DFT results

## Zr2Se3S [Cm], sheet, 2 layers
r2SCAN results
remark: doubtful
ionization energy: 5.99 eV

## ThPd [Pnma], (001) surface plane, 11.6 Å thick film
r2SCAN results
work function φ: 2.99 eV